Computed values

Compound; Symmetry; Theory; Result
trigonal Ir3Se2Br5; P3; r2SCAN+D4; "mass per unit volume 7.69 g/cc; ΔE vs. competing phases 47 meV/atom"
monoclinic Cu8Rb3Se6; C2/m; r2SCAN meta-GGA; "mass per unit volume 5.69 g/cc; ΔE vs. competing phases 17 meV/atom; E_coh per atom 3.41 eV atom⁻¹; Fermi-level density of states 0.32 per eV per atom"